Calculated properties

Formula	Symmetry	System	Functional	Remark	Electron effective mass [m_e]	expt.
PtSnS	P2<sub>1</sub>3	under +3.38% shear between [110] and [001]	PBEsol	doubtful	1.50	-
CsCu<sub>2</sub>Cl<sub>3</sub>	Cmcm	+4.5% (001) biaxial strain	r2SCAN	-	0.44	-
gamma-CuBr	F-43m	+1% biaxial strain in the (111) plane	r2SCAN	-	0.19	unstrained CuBr (F-43m): electron mass = 0.28 m_e (from exciton shifts and reduced mass 0.23, exciton band shift ratio)
Li<sub>7</sub>TaO<sub>6</sub>	R3	-	AM05	doubtful	2.46	-
alpha-Zn3P2	P42/nmc	-1.6% biaxial strain in the (001) plane	PBE	-	0.16	-
SrPbTi<sub>2</sub>O<sub>6</sub>	I-42m	+0.5% (001) biaxial strain	PBEsol	doubtful	0.62	-
ordered Sc<sub>0.5</sub>In<sub>0.5</sub>N	Pmmn	-	PBE	-	0.24	-
ordered Zn<sub>0.5</sub>Cd<sub>0.5</sub>In<sub>2</sub>Se<sub>4</sub>	C2	-	PBEsol	-	0.10	-
Al<sub>2</sub>NP	P-6m2	-	r2SCAN+rVV10	-	0.18	-
CsCdAs3O6	R3	-	r2SCAN	-	0.90	-
LaScAl<sub>2</sub>O<sub>6</sub>	R32	7.5 GPa	PBEsol	-	2.01	-
ordered Ga<sub>0.5</sub>Al<sub>0.5</sub>Sb	Cm	+0.8% [001] uniaxial strain	r2SCAN+rVV10	-	0.12	-
CuI	P3m1	+1% (0001) biaxial strain	PBE+D3	-	0.23	unstrained CuI (γ, zincblende, F-43m): electron mass = 0.3 m_e
Cs<sub>2</sub>MnSnTe<sub>4</sub>	Fddd	+2.4% [010] uniaxial strain	BLYP	-	0.30	-
NaCl-type RbBr	-	-3% [001] uniaxial strain	PBEsol	-	0.36	-
Cs<sub>6</sub>OCl<sub>4</sub>	R-3c	-	r2SCAN	-	0.42	-
PbCdI4	P3m1	-	PBE+D3(BJ)	-	0.51	-
Mo2Se3Te	P3m1	+1.5% biaxial strain in the (0001) plane	LDA (VWN)	doubtful	0.57	-
PbGeSSe	Pmc2<sub>1</sub>	-	PW91	-	0.23	-
PbZnTe2	P-4m2	-	AM05	doubtful: the gap is so narrow that the bands may be inverted	0.23	-
B<sub>3</sub>P<sub>2</sub>As	I-4m2	-	GFN1-xTB (tight binding)	-	0.43	-
Ti<sub>3</sub>SiO<sub>8</sub>	Cmmm	under +2.4% shear between [010] and [100]	PBEsol	doubtful	1.09	-
ScTaO<sub>4</sub>	Cmmm	-	LDA	doubtful	0.83	-
InAl<sub>2</sub>Sb<sub>3</sub>	Cm	-	PBEsol	-	0.14	-
BN	Fmm2	-	rVV10	-	0.48	-
Zr4S5Se3	-	sheet, +3.2% biaxial strain in its plane	LDA	doubtful	0.53	-
Ge5Si	Imm2	+1.5% biaxial strain in the (001) plane, other dimensions held	r2SCAN	doubtful	0.13	-
orthorhombic LiInSe<sub>2</sub>	-	-3% biaxial (010) strain at constant perpendicular cell length	PBEsol	-	0.21	-
ordered PbS<sub>0.5</sub>Se<sub>0.25</sub>Te<sub>0.25</sub>	R3m	-	PBEsol	doubtful	0.14	-
Al2BN3	P63mc	at 4 GPa	PBEsol	-	0.50	-
Mg<sub>2</sub>ZnO<sub>3</sub>	P3m1	-2.4% (0001) biaxial strain	PBEsol	-	0.30	-
cubic Sb<sub>2</sub>O<sub>3</sub>	-	+0.5% (001) biaxial strain	rev-vdW-DF2	-	0.57	-